DFT results

When aqueous [Cu(C10H8N2)(H2O)2]⁺ (tetrahedral, singlet, ligand bound by 2 ring N; ligand, in any protonation state: 2,2′-bipyridine) is calculated with B3LYP-D4/C-PCM with 12 explicit outer waters, the mean bond length from Cu to the ligand's ring N is 2.077 Å, the mean bond length from Cu to water is 2.132 Å, the number of hydrogen bonds donated to the outer waters is 3 and the number of hydrogen bonds accepted from the outer waters is 2.